First-principles data

zinc-blende GaP (F-43m), -2% biaxial strain in the (111) plane; GW (G₀W₀@PBEsol); theoretical electronic band gap: 1.9 eV [measured: unstrained GaP (zincblende, F-43m): band gap 2.25 eV (indirect)]
Ge1 Pt1 Zr1 (F-43m); hybrid DFT (HSE06); theoretical Eg^dir: 2.538 eV
MgZnO2 (P4/mmm), +1.6% biaxial strain in the (110) plane; DFT (PBEsol); length of lattice vector a: 3.007 Å; lattice constant c: 4.306 Å; density: 5.192 g/cm³; mean NN distance: 2.095 Å; shortest Mg–neighbor distance in the first coordination shell: 2.095 Å; maximum distance from Mg to its first-shell neighbors: 2.157 Å
C2 Hf2 N1 Ti1 (P3m1); DFT (r2SCAN); theoretical electronic band gap: 0.0 eV